First-principles data

Within r2SCAN, Fe2AlB2 (Cmmm) is found to have a CIE L* of 73, an a* value of -1, a CIELAB b* of 1 and a chroma C* of 1.
LaPt5Sn2 (Immm) was studied in r2SCAN, where its unscreened free-electron (Drude) plasma energy equals 3.62 eV, its lowest unscreened intraband plasma energy over electric-field directions equals 3.56 eV, its energy of the lowest-lying plasmon equals 12.63 eV, its plasmonic quality factor −ε_1/ε_2 at 633 nm equals 0.22, its solar-weighted absorptance of an optically thick sample equals 40 % and its light transmittance τ_v of a 10 nm layer equals 25 %.
Within r2SCAN, NaInGe (F-43m) is found to have a reflectance (λ = 450 nm) of 53 %, a reflectance (λ = 550 nm) of 40 %, a reflectance (λ = 633 nm) of 42 % and a reflectance (λ = 650 nm) of 42 %.
BaMgNiH4 (P2_13) was studied in r2SCAN shifted to the HSE06 gap, where its n_∞ equals 2.45, its optical dielectric constant equals 6.02, its refractive index at 589 nm equals 2.76, its photon energy at which the direct absorption coefficient reaches 1 μm⁻¹ equals 2.64 eV, its theoretical onset–gap separation (E_onset − E_gap) equals 0.20 eV and its photon energy at which the direct absorption coefficient reaches 10 μm⁻¹ equals 2.81 eV.
Within r2SCAN, FeCo2Al3 (P4/mmm) is found to have a Fe 3d projected DOS at the Fermi level (states/eV per Fe atom) of 0.46, a Co 3d projected DOS at the Fermi level (states/eV per Co atom) of 0.23 and an Al 3p projected DOS at the Fermi level (states/eV per Al atom) of 0.086.
Within r2SCAN+U, Rb2LiTiF6 (Immm) is found to have a hull distance of 0.0 meV/atom and a ρ of 4.02 g/cm³.
Within r2SCAN, CsHf2(PO4)3 (R-3c) is found to have a hole effective mass in the ab plane of 7.5 m0 and a hole effective mass along c of 8.2 m0.
Within r2SCAN, SrSc5In3 (P6_3/mcm) is found to have a shear modulus of 37.7 GPa, a tensile modulus of 93.0 GPa, a transverse contraction ratio of 0.23, a ρ of 4.87 g/cm³, a bulk modulus −V(∂P/∂V) of 57.4 GPa and an elastic anisotropy index Aᵁ of 0.07.
Within r2SCAN, TiMoSn4 (I4/mcm) is found to have a Ti 3d orbital occupancy per atom of 2.8, a band center ε_3d − E_F of occupied Ti states of -1.72 eV, a Mo 4d orbital occupancy per atom of 5.6, a band center ε_4d − E_F of occupied Mo states of -1.98 eV, a Sn 5s orbital occupancy per atom of 1.4 and a band center ε_5s − E_F of occupied Sn states of -7.28 eV.
Pd6PtZn2 (P4_2/mnm) was studied in r2SCAN, where its net μ_spin (SOC) equals 0.58 μB per formula unit.
Within r2SCAN, Ce2PaS6 (Immm) is found to have a Ce 5d orbital occupancy per atom of 1.9, a Ce 4f orbital occupancy per atom of 1.1, a band center ε_4f − E_F of occupied Ce states of -0.93 eV, a Pa 6d orbital occupancy per atom of 2.6, a Pa 5f orbital occupancy per atom of 1.7 and a band center ε_5f − E_F of occupied Pa states of -2.14 eV.
Ti3TaMn8 (P3m1) was studied in r2SCAN, where its Ta-projected spin moment magnitude from a calculation with spin-orbit coupling equals 0.26 Bohr magnetons.